Simulation summary

According to DD-PBE0 on HSE06 geometries, Zn on Zr's site in monoclinic ZrO2 (P21/c) (charge -1, spin 1/2, about C1 symmetry, nucleus: Zr with 7 O at 2.02 to 2.33 Å, 4.67 Å from the atom with the most spin) (remark: this charge is never the stable one; the isotropic part lacks core polarization) has a b(⁹¹Zr) (axial hf coupling, A∥ = a + 2b) of -1.24 MHz. According to HSE, Al on Si's site next to a vacancy of O in ZrSiO4 (I41/amd) (charge 0, spin 1/2, about Cs symmetry, nucleus: Zr with 7 O at 2.09 to 2.23 Å, 3.07 Å from the atom with the most spin) (remark: the isotropic part lacks core polarization) has a b(⁹¹Zr) (axial hf coupling, A∥ = a + 2b) of -6.08 MHz. According to DD-PBE0 on HSE06 geometries, a defect pair of C on the O site and La on the Hf site (C_O–La_Hf) in HZO (Pc, monoclinic) (polar orthorhombic phase, Hf and Zr in alternate (001) planes, charge 0, spin 1/2, on the O site with 2 Hf and 2 Zr at a mean 2.19 Å, about C1 symmetry, nucleus: Zr with 7 O at 2.00 to 2.58 Å and 1 C at 2.15 Å, 2.15 Å from the atom with the most spin) (remark: this charge is never the stable one; the isotropic part lacks core polarization) has a b(⁹¹Zr) (axial hf coupling, A∥ = a + 2b) of -1.30 MHz.